Task: estimate the r2SCAN result for a (100)-oriented surface of Cr1 Sb2 Zr5 (I4/mcm, no. 140) (remark: on (100), next to Zr).
Answer: barrier to splitting adsorbed NH3 in r2SCAN 0.41 eV, energy of NH3's fragments side by side in r2SCAN -3.01 eV and transition-state energy for splitting NH3 in r2SCAN -0.599 eV

Q: What does r2SCAN give for a (01$\bar{1}$8)-oriented surface of C2 N2 Nb1 Zr3 (R$\bar{3}$m, no. 166) (remark: on (01−18), N next to Nb, H to N and Nb)?
A: The barrier to splitting adsorbed NH3 in r2SCAN is 0.76 eV and the transition-state energy for splitting NH3 in r2SCAN is -0.259 eV.

Q: What does r2SCAN give for a (001)-oriented surface of In2 N1 Zr4 (I4$_1$/amd, no. 141) (remark: on (001), N next to Zr, H to In and Zr)?
A: The barrier to splitting adsorbed NH3 in r2SCAN is 1.32 eV, the barrier to splitting gaseous NH3 in r2SCAN is 0.09 eV and the transition-state energy for splitting NH3 in r2SCAN is 0.089 eV.

Task: estimate the r2SCAN result for the (010) surface of Dy2SbSe (Pmmn) (remark: on (010), N next to Dy, H to Dy and Sb).
Answer: barrier to splitting adsorbed NH3 in r2SCAN 1.58 eV, barrier to splitting gaseous NH3 in r2SCAN 0.54 eV and transition-state energy for splitting NH3 in r2SCAN 0.544 eV

Task: estimate the r2SCAN result for a (112)-oriented surface of Cu2 Ga3 Hf2 (Cmcm, no. 63) (remark: on (112), N next to Hf, H to Cu and Hf).
Answer: barrier to splitting adsorbed NH3 in r2SCAN 1.06 eV and transition-state energy for splitting NH3 in r2SCAN -0.404 eV

Q: What does r2SCAN give for a (001)-oriented surface of Cd5 Sr6 (Immm, no. 71) (remark: on the Sr2Cd side of (001), next to Sr)?
A: The barrier to splitting adsorbed NH3 in r2SCAN is 0.80 eV, the barrier to splitting gaseous NH3 in r2SCAN is 0.10 eV and the transition-state energy for splitting NH3 in r2SCAN is 0.101 eV.

Task: estimate the r2SCAN result for a (001)-oriented surface of Ag3 Ba4 In1 (Pmm2, no. 25) (remark: on the first side of (001), N next to Ba, H to Ag and Ba).
Answer: barrier to splitting adsorbed NH3 in r2SCAN 0.88 eV, barrier to splitting gaseous NH3 in r2SCAN 0.35 eV, energy of NH3's fragments side by side in r2SCAN -1.19 eV and transition-state energy for splitting NH3 in r2SCAN 0.352 eV

Q: What does r2SCAN give for a (101)-oriented surface of As2 O1 Sc4 (I4/mmm, no. 139) (remark: on (101), next to Sc)?
A: The barrier to splitting adsorbed NH3 in r2SCAN is 0.33 eV, the energy of NH3's fragments side by side in r2SCAN is -2.76 eV and the transition-state energy for splitting NH3 in r2SCAN is -0.761 eV.

Q: What does r2SCAN give for the (001) surface of ZrNbB2 (Amm2) (remark: on the Nb side of (001), next to Nb)?
A: The barrier to splitting adsorbed NH3 in r2SCAN is 0.52 eV, the energy of NH3's fragments side by side in r2SCAN is -2.64 eV and the transition-state energy for splitting NH3 in r2SCAN is -0.594 eV.

Q: What does r2SCAN give for a (10$\bar{1}$)-oriented surface of C2 Nb2 Ti1 (C2/c, no. 15) (remark: on (10−1), next to Nb and Ti)?
A: The barrier to splitting adsorbed NH3 in r2SCAN is 0.57 eV, the energy of NH3's fragments side by side in r2SCAN is -2.56 eV and the transition-state energy for splitting NH3 in r2SCAN is -0.413 eV.

Task: estimate the r2SCAN result for a (0001)-oriented surface of Nd5 S2 Se2 (R$\bar{3}$m, no. 166) (remark: on (0001), next to Nd).
Answer: barrier to splitting adsorbed NH3 in r2SCAN 0.72 eV, energy of NH3's fragments side by side in r2SCAN -2.46 eV and transition-state energy for splitting NH3 in r2SCAN -0.231 eV

Q: What does r2SCAN give for a (112)-oriented surface of In4 Ni1 Sr1 (Cmcm, no. 63) (remark: on (112), N next to Ni and Sr, H to Ni)?
A: The barrier to splitting adsorbed NH3 in r2SCAN is 0.87 eV, the barrier to splitting gaseous NH3 in r2SCAN is 0.08 eV and the transition-state energy for splitting NH3 in r2SCAN is 0.08 eV.

Q: What does r2SCAN give for the (001) surface of Sc3Te2Se2 (C2/m) (remark: on (001), N next to Sc, H to Sc and Te)?
A: The barrier to splitting adsorbed NH3 in r2SCAN is 1.94 eV, the barrier to splitting gaseous NH3 in r2SCAN is 0.69 eV, the energy of NH3's fragments side by side in r2SCAN is 0.55 eV and the transition-state energy for splitting NH3 in r2SCAN is 0.688 eV.

Task: estimate the r2SCAN result for a (111)-oriented surface of Cu7 Zn16 Zr6 (Fm$\bar{3}$m, no. 225) (remark: on the ZrZn side of (111), next to Zr).
Answer: barrier to splitting adsorbed NH3 in r2SCAN 0.68 eV, transition-state energy for splitting NH3 in r2SCAN -0.564 eV and energy of NH3's fragments side by side in r2SCAN -2.28 eV

Task: estimate the r2SCAN result for a (100)-oriented surface of Cu2 Ga3 Sr1 (Cmcm, no. 63) (remark: on the SrGa side of (100), N next to Sr, H to Ga and Sr).
Answer: barrier to splitting adsorbed NH3 in r2SCAN 0.66 eV and transition-state energy for splitting NH3 in r2SCAN -0.063 eV

Task: estimate the r2SCAN result for a (100)-oriented surface of cubic Ti$_2$C (remark: on (100), next to Ti).
Answer: barrier to splitting adsorbed NH3 in r2SCAN 0.65 eV, energy of NH3's fragments side by side in r2SCAN -2.67 eV and transition-state energy for splitting NH3 in r2SCAN -0.24 eV

Task: estimate the r2SCAN result for a (0001)-oriented surface of Ba1 Cu2 Ga1 (R$\bar{3}$m, no. 166) (remark: on (0001), N next to Ba, H to Ba and Cu).
Answer: barrier to splitting adsorbed NH3 in r2SCAN 0.83 eV, barrier to splitting gaseous NH3 in r2SCAN 0.11 eV and transition-state energy for splitting NH3 in r2SCAN 0.108 eV

Q: What does r2SCAN give for a (11$\bar{2}$1)-oriented surface of hexagonal NbSi$_2$ (remark: on (11−21), N next to Nb, H to Nb and Si)?
A: The barrier to splitting adsorbed NH3 in r2SCAN is 1.28 eV, the energy of NH3's fragments side by side in r2SCAN is -0.92 eV and the transition-state energy for splitting NH3 in r2SCAN is -0.098 eV.

Task: estimate the r2SCAN result for the (100) surface of SrCu3Ga2 (Cmcm) (remark: on the SrCu side of (100), N next to Sr, H to Cu and Sr).
Answer: barrier to splitting adsorbed NH3 in r2SCAN 0.62 eV and transition-state energy for splitting NH3 in r2SCAN -0.12 eV

Task: estimate the r2SCAN result for a (110)-oriented surface of Al1 Fe1 Ga4 (I4/mcm, no. 140) (remark: on the first side of (110), N next to Al, H to Fe).
Answer: barrier to splitting adsorbed NH3 in r2SCAN 1.07 eV, barrier to splitting gaseous NH3 in r2SCAN 0.36 eV and transition-state energy for splitting NH3 in r2SCAN 0.364 eV

Q: What does r2SCAN give for a (131)-oriented surface of monoclinic Nb$_6$C$_5$ (remark: on (131), N next to Nb, H to C and Nb)?
A: The barrier to splitting adsorbed NH3 in r2SCAN is 1.25 eV, the barrier to splitting gaseous NH3 in r2SCAN is 0.24 eV and the transition-state energy for splitting NH3 in r2SCAN is 0.237 eV.

Task: estimate the r2SCAN result for a (110)-oriented surface of Heusler Ni$_2$NbGa (remark: on (110), N next to Nb, H to Nb and Ni).
Answer: barrier to splitting adsorbed NH3 in r2SCAN 0.90 eV, energy of NH3's fragments side by side in r2SCAN -1.84 eV and transition-state energy for splitting NH3 in r2SCAN -0.451 eV

Q: What does r2SCAN give for the (130) surface of Hf3GeN (Cmcm) (remark: on (130), next to Hf)?
A: The barrier to splitting adsorbed NH3 in r2SCAN is 0.65 eV, the energy of NH3's fragments side by side in r2SCAN is -2.41 eV and the transition-state energy for splitting NH3 in r2SCAN is -0.557 eV.

Q: What does r2SCAN give for a (010)-oriented surface of B3 Nb1 Ti1 (Cmcm, no. 63) (remark: on (010), next to Nb)?
A: The barrier to splitting adsorbed NH3 in r2SCAN is 0.43 eV, the energy of NH3's fragments side by side in r2SCAN is -2.60 eV and the transition-state energy for splitting NH3 in r2SCAN is -0.73 eV.

Task: estimate the r2SCAN result for a (100)-oriented surface of Hf3 O1 Zr1 (Cm, no. 8) (remark: on the Hf3Zr side of (100), N next to Hf, H to Hf and Zr).
Answer: barrier to splitting adsorbed NH3 in r2SCAN 0.39 eV, transition-state energy for splitting NH3 in r2SCAN -0.724 eV and energy of NH3's fragments side by side in r2SCAN -3.11 eV

Q: What does r2SCAN give for the (211) surface of Th2Hg (I4/mcm) (remark: on (211), next to Th)?
A: The barrier to splitting adsorbed NH3 in r2SCAN is 0.72 eV, the energy of NH3's fragments side by side in r2SCAN is -2.04 eV and the transition-state energy for splitting NH3 in r2SCAN is -0.254 eV.

Task: estimate the r2SCAN result for the (0001) surface of Sr3FeN3 (P63/m) (remark: on (0001), N next to Sr, H to N and Sr).
Answer: barrier to splitting adsorbed NH3 in r2SCAN 0.17 eV and transition-state energy for splitting NH3 in r2SCAN -0.543 eV

Task: estimate the r2SCAN result for the (01-12) surface of GaSnO2 (R-3m) (remark: on (01−12), N next to Ga, H to O).
Answer: barrier to splitting adsorbed NH3 in r2SCAN 0.68 eV and transition-state energy for splitting NH3 in r2SCAN -0.151 eV

Task: estimate the r2SCAN result for a (11$\bar{2}$0)-oriented surface of Ag2 Ga2 Hf1 Zr1 (P$\bar{6}$m2, no. 187) (remark: on (11−20), next to Hf).
Answer: barrier to splitting adsorbed NH3 in r2SCAN 0.79 eV and transition-state energy for splitting NH3 in r2SCAN -0.478 eV

Task: estimate the r2SCAN result for a (010)-oriented surface of Hg2 Sr3 Tl1 (Cmmm, no. 65) (remark: on (010), N next to Sr, H to Hg and Sr).
Answer: barrier to splitting adsorbed NH3 in r2SCAN 1.16 eV, barrier to splitting gaseous NH3 in r2SCAN 0.46 eV and transition-state energy for splitting NH3 in r2SCAN 0.461 eV

Q: What does r2SCAN give for the (221) surface of CaMg4Sn2 (P42/mnm) (remark: on the Sn side of (221), next to Mg)?
A: The barrier to splitting adsorbed NH3 in r2SCAN is 1.21 eV, the barrier to splitting gaseous NH3 in r2SCAN is 0.28 eV and the transition-state energy for splitting NH3 in r2SCAN is 0.284 eV.

Task: estimate the r2SCAN result for a (0001)-oriented surface of Hf1 O1 Zr1 (P3m1, no. 156) (remark: on the first side of (0001), next to Zr).
Answer: barrier to splitting adsorbed NH3 in r2SCAN 0.50 eV, transition-state energy for splitting NH3 in r2SCAN -0.205 eV and energy of NH3's fragments side by side in r2SCAN -2.58 eV